Calculated properties

When Cd2Hg2ZnS5 (I-4m2) is calculated with r2SCAN+SOC, the mean electron mass is 0.11 electron masses.
When K4AuCuAsP (Cm) is calculated with vdW-DF-C09, the mean electron mass is 0.33 electron masses.
When KNa2VO4 (I-42m) is calculated with MS0, the mean electron mass is 2.32 electron masses.
When Sr2GaNbO6 (I4/m) is calculated with N12 (remark: doubtful), the mean electron mass is 1.53 electron masses.
We ran SCAN on SrGa2S4 (I422) and found that its mean electron mass is 0.43 electron masses.
When RbKCaH4 (I4mm) is calculated with DFT (LDA) (remark: doubtful), the mean electron mass is 1.10 electron masses.
When Cs3K2AuAs2 (R-3m) is calculated with DFT-PBEsol, the mean electron mass is 0.21 electron masses.
We ran DFT-PBEsol on YScAl2N4 (R3m) (remark: doubtful: the gap is so narrow that the bands may be inverted) and found that its mean electron mass is 0.30 electron masses.
We ran DFT (LDA) on a sheet of Sc2S3 (P-3m1) (2 layers) and found that its mean electron mass is 0.85 electron masses.
When CaYPS (R3m) is calculated with DFT-HSE06 (remark: doubtful), the mean electron mass is 0.31 electron masses.
When an atomically thin sheet of MgBrAt (C2/m) (2-layer slab) is calculated with r2SCAN+D4+SOC, the mean electron mass is 0.25 electron masses.
We ran DFT (LDA) on Sn4GeS4Se6 (Cm) and found that its mean electron mass is 0.38 electron masses.
When Pb2Sn2Te3Se (Cm) is calculated with r2SCAN+rVV10, the mean electron mass is 0.21 electron masses.
We ran rVV10 on an atomically thin sheet of PH4Br (P4/nmm) (2-layer slab) and found that its mean electron mass is 0.79 electron masses.
When an atomically thin sheet of Mn2GeBr6 (C2/m) (1L) is calculated with HISS, the mean electron mass is 0.45 electron masses.
When YSiTe3 (P-31m) is calculated with rVV10, the mean electron mass is 0.42 electron masses.